Computed values

- Sb(CH3)(N3)2 in P-1: r2SCAN+rVV10 hole eff. mass (15° from [101]) 1.1 m₀, hole eff. mass (10° from [10−1]) 2.9 m₀, hole effective mass at 10° from the normal to the ac plane 6.0 m₀